Simulation summary

We ran r2SCAN on Sc4NiC2Bi (space group P-6m2) and found that its principal component of the electric field gradient at the bismuth site is -83.0 ×10²¹ V/m², its η of the EFG at Bi is 0.00, its magnitude of C_Q(Bi) is 847 MHz and its position of the highest-frequency peak in the bismuth NQR spectrum is 141 MHz.

When Na2LiInSb2 (space group Ibam) is calculated with r2SCAN+rVV10, the principal component of the electric field gradient at the sodium site is 0.59 ×10²¹ V/m², the η of the EFG at Na is 0.73, the magnitude of C_Q(Na) is 1.48 MHz, the position of the highest-frequency peak in the sodium NQR spectrum is 0.806 MHz, the principal component of the electric field gradient at the lithium site is 0.05 ×10²¹ V/m² and the η of the EFG at Li is 0.77.

We ran r2SCAN+U on CuPd3O6 (space group Cmmm) and found that its principal component of the electric field gradient at the copper site is -21.1 ×10²¹ V/m², its η of the EFG at Cu is 0.09, its magnitude of C_Q(Cu) is 112 MHz and its position of the highest-frequency peak in the copper NQR spectrum is 56.1 MHz.

When EuAg (space group Pnma) is calculated with r2SCAN, the principal component of the electric field gradient at the europium site is 5.69 ×10²¹ V/m², the η of the EFG at Eu is 0.62, the magnitude of C_Q(Eu) is 124 MHz, the position of the highest-frequency peak in the europium NQR spectrum is 35.0 MHz, the principal component of the electric field gradient at the silver site is 4.90 ×10²¹ V/m² and the η of the EFG at Ag is 0.93.

We ran r2SCAN on YRuGa2 (space group P2_1/m) and found that its principal component of the electric field gradient at the gallium site is 6.72 ×10²¹ V/m², its η of the EFG at Ga is 0.95, its magnitude of C_Q(Ga) is 27.8 MHz and its position of the highest-frequency peak in the gallium NQR spectrum is 15.9 MHz.

We ran r2SCAN on Ca2PdPt3Zn4 (space group P-4m2) and found that its principal component of the electric field gradient at the calcium site is 0.93 ×10²¹ V/m², its η of the EFG at Ca is 0.44, its magnitude of C_Q(Ca) is 0.915 MHz, its position of the highest-frequency peak in the calcium NQR spectrum is 0.192 MHz, its principal component of the electric field gradient at the palladium site is 9.68 ×10²¹ V/m² and its η of the EFG at Pd is 0.00.

We ran r2SCAN on Ba6Sr2Pd (space group Fm-3m) and found that its principal component of the electric field gradient at the barium site is -1.98 ×10²¹ V/m², its η of the EFG at Ba is 0.00, its magnitude of C_Q(Ba) is 11.3 MHz, its position of the highest-frequency peak in the barium NQR spectrum is 5.65 MHz, its principal component of the electric field gradient at the strontium site is 0.00 ×10²¹ V/m² and its principal component of the electric field gradient at the palladium site is 0.00 ×10²¹ V/m².

When ZrTi2Fe9 (space group R-3m) is calculated with r2SCAN, the principal component of the electric field gradient at the zirconium site is 7.57 ×10²¹ V/m², the η of the EFG at Zr is 0.00, the magnitude of C_Q(Zr) is 32.2 MHz, the position of the highest-frequency peak in the zirconium NQR spectrum is 9.67 MHz, the principal component of the electric field gradient at the titanium site is 0.27 ×10²¹ V/m² and the η of the EFG at Ti is 0.00.

When SrPtGeSi2 (space group I4mm) is calculated with r2SCAN, the principal component of the electric field gradient at the strontium site is 1.38 ×10²¹ V/m², the η of the EFG at Sr is 0.00, the magnitude of C_Q(Sr) is 10.1 MHz, the position of the highest-frequency peak in the strontium NQR spectrum is 1.69 MHz, the principal component of the electric field gradient at the germanium site is -6.66 ×10²¹ V/m² and the η of the EFG at Ge is 0.00.

When In3TiBr6 (space group P2_1/c) is calculated with r2SCAN+U+rVV10, the principal component of the electric field gradient at the titanium site is 7.37 ×10²¹ V/m², the η of the EFG at Ti is 0.16, the magnitude of C_Q(Ti) is 44.0 MHz and the position of the highest-frequency peak in the titanium NQR spectrum is 9.41 MHz.

When In2TiTa2Se6 (space group C2/m) is calculated with r2SCAN+rVV10, the principal component of the electric field gradient at the indium site is -18.2 ×10²¹ V/m², the η of the EFG at In is 0.59, the magnitude of C_Q(In) is 339 MHz, the position of the highest-frequency peak in the indium NQR spectrum is 54.9 MHz, the principal component of the electric field gradient at the titanium site is 1.83 ×10²¹ V/m² and the η of the EFG at Ti is 0.86.

When Hf3NiAl2C (space group Fd-3m) is calculated with r2SCAN, the principal component of the electric field gradient at the carbon site is -0.32 ×10²¹ V/m² and the η of the EFG at C is 0.00.